| compound | space group | case | method | remark | result |
|---|---|---|---|---|---|
| TiSi2 (titanium disilicide) | Fddd | Si randomly substituted for Ti, 6.2 defects per 100 lattice sites, i.e. 19% of the Ti sublattice | r2SCAN on PBEsol geometries | many defects may have changed form on relaxing | approximate Ti share of the projected DOS at the Fermi level 72 %; approximate Si share of the projected DOS at the Fermi level 28 % |
| Ir (iridium) | Fm-3m | randomly located hydrogen interstitial defects (H_i), 12.0 defects per 100 lattice sites | r2SCAN on PBEsol geometries | - | approximate Ir share of the projected DOS at the Fermi level 100 %; approximate H share of the projected DOS at the Fermi level 0.0 % |
| RhAl | Pm-3m | randomly placed Cu atoms on Al sites, 11.8 per 100 lattice sites, or 24% of the Al sites | r2SCAN on PBEsol geometries | - | approximate Rh share of the projected DOS at the Fermi level 84 %; approximate Al share of the projected DOS at the Fermi level 1 %; approximate Cu share of the projected DOS at the Fermi level 16 % |
| Al3Li | Pm-3m | Li randomly substituted for Al, 5.8 defects per 100 lattice sites, i.e. 8% of the Al sublattice | r2SCAN on PBEsol geometries | - | approximate Li share of the projected DOS at the Fermi level 16 %; approximate Al share of the projected DOS at the Fermi level 84 % |
| Ta2N (ditantalum nitride) | P-3m1 | S randomly substituted for N, 3.0 defects per 100 lattice sites, i.e. 9% of the N sublattice | r2SCAN on PBEsol geometries | - | approximate Ta share of the projected DOS at the Fermi level 95 %; approximate N share of the projected DOS at the Fermi level 4 %; approximate S share of the projected DOS at the Fermi level 0.0 % |
| VSi2 (vanadium disilicide) | P6_222 | Si randomly substituted for V, 3.2 defects per 100 lattice sites, i.e. 10% of the V sublattice | r2SCAN on PBEsol geometries | - | approximate V share of the projected DOS at the Fermi level 90 %; approximate Si share of the projected DOS at the Fermi level 10 % |
| WSi2 (tungsten disilicide) | I4/mmm | W randomly substituted for Si, 5.8 defects per 100 lattice sites, i.e. 9% of the Si sublattice | r2SCAN on PBEsol geometries | - | approximate W share of the projected DOS at the Fermi level 86 %; approximate Si share of the projected DOS at the Fermi level 14 % |
| TiN | Fm-3m | randomly placed Si atoms on Ti sites, 2.9 per 100 lattice sites, or 6% of the Ti sites | r2SCAN on PBEsol geometries | - | approximate Ti share of the projected DOS at the Fermi level 88 %; approximate N share of the projected DOS at the Fermi level 11 %; approximate Si share of the projected DOS at the Fermi level 1 % |